{"formula": "MnFe₃", "sg": "P-6m2, #187", "xc": "GGA-PBE", "remark": "doubtful: it includes the strain energy of another functional's geometry", "energy relative to the Cmmm phase [meV per atom]": 111.0}
{"formula": "CdCoO₂", "sg": "Pbam, #55", "xc": "r2SCAN meta-GGA", "magnetic moment per atom [μB/atom]": 0.00}
{"formula": "Lu₃AsSe₃", "sg": "R3m, #160", "xc": "PET-OMat-S (machine-learned potential)", "K0 [GPa]": 50}
{"formula": "WCo", "sg": "P-6m2, #187", "case": "lattice fixed to that of WRu", "xc": "SevenNet-0 (machine-learned potential)", "G_VRH [GPa]": 11.92, "Young's modulus (Voigt–Reuss–Hill average) [GPa]": 34.24, "elastic modulus C11 [GPa]": 136.5, "elastic modulus C12 [GPa]": 116.4, "elastic modulus C13 [GPa]": 69.85, "elastic modulus C33 [GPa]": 84.69}